| compound | system | theory | remark | result |
|---|---|---|---|---|
| reaction CuCl(CO)⁺(g) → Cu(CO)(g) + Cl⁺(g) | - | ωB97M-V//ωB97X-D3(BJ) | not checked against measurements | energy change on dissociation at 0 K 8.04 eV |
| incoming Si atom adsorbed on Ru(0001) with 11.8 O per nm² already on the surface | lateral cell area: 1.02 nm² | rev-vdW-DF2 | this method missed its lab check on clean surfaces | formation energy relative to SiH4(g) and H2(g) -0.11 eV; coverage-induced change in adsorption energy from the clean surface (positive if weaker) 1.14 eV |